Simulation summary

thermal ALD of Rh on Rh(100) using CpRh(butadiene) followed by O2 (doses: 10 Pa for 2 s then 100 Pa for 10 s, with 5 s purges) was studied in a mean-field microkinetic model on r2SCAN+rVV10//rev-vdW-DF2 (worse than guessing on published processes) (remark: this model missed its lab check; the precursor already loosens a ligand as it lands; the model has no sink for the precursor's carbon, so any that stays limits growth; saturation is unsure, as dense layers rebuild the surface; no growth of Rh, with solid RhO2 favoured; that may be false, as this functional puts deposition too far uphill), where its net Rh atom uptake per ALD cycle at 100 °C equals 0.00 atoms/nm².